- Au2 Er2 In1 [P4/mbm]: r2SCAN formation enthalpy -0.94 eV atom⁻¹
- In1 La5 Si2 [I4/mcm]: r2SCAN formation enthalpy -0.64 eV atom⁻¹
- SrPdAu11 [C2/m]: r2SCAN formation enthalpy -0.24 eV atom⁻¹
- Co1 Cu2 O7 Sr2 Y1 [Fmmm]: r²SCAN+U formation enthalpy -2.24 eV atom⁻¹
- Eu1 Si1 Sr1 [Pnma]: r2SCAN formation enthalpy -0.50 eV atom⁻¹
- NiRh4CuIn2 [P4/mmm]: r2SCAN formation enthalpy -0.21 eV atom⁻¹
- Ni3Pt2 [Fdd2]: r2SCAN formation enthalpy -0.02 eV atom⁻¹
- K1 Li1 Mn1 S2 [I-4m2]: r2SCAN formation enthalpy -1.39 eV atom⁻¹
- ScZr12Al3 [P4/mmm]: r2SCAN formation enthalpy -0.21 eV atom⁻¹
- Br2 Mn2 Se1 [R-3m]: r²SCAN+rVV10 formation enthalpy -1.09 eV atom⁻¹
- Au12 Mg6 Pt1 [R-3]: r2SCAN formation enthalpy -0.43 eV atom⁻¹
- La5 Si2 Te1 [I4/mcm]: r2SCAN formation enthalpy -0.89 eV atom⁻¹